Simulation summary

HSE06 predicts that the vacancy-N pair (VS–NS) in tungstenite (tungsten disulphide) (P63/mmc) (2H polytype, at the measured lattice, charge -1, C1 symmetry, local vibrational mode: the 3rd highest of 4) has a harmonic frequency ω of 557 cm^-1.
r2SCAN+rVV10 predicts that a short-circuited ZrB2(0001)/Ga0.67Sc0.33N(0001)/ZrB2(0001) capacitor with a wurtzite film and B-terminated electrodes (8 cation planes thick, ordered alloy with zigzag chains of the rarer cation, AlB2-type ZrB2 strained to fit the film, abrupt single-domain model, at the interface that the polarization points toward) (remark: not checked against measurements) has a density of atomic contacts across the interface between film-side Ga and electrode-side B of 7.0 per nm², a closest Ga(film)···B(electrode) contact of 2.23 Å, an average Ga–B contact length (Ga in the film, B in the electrode) of 2.23 Å, a density of atomic contacts across the interface between film-side Sc and electrode-side B of 7.0 per nm², a closest Sc(film)···B(electrode) contact of 2.44 Å and an average Sc–B contact length (Sc in the film, B in the electrode) of 2.73 Å.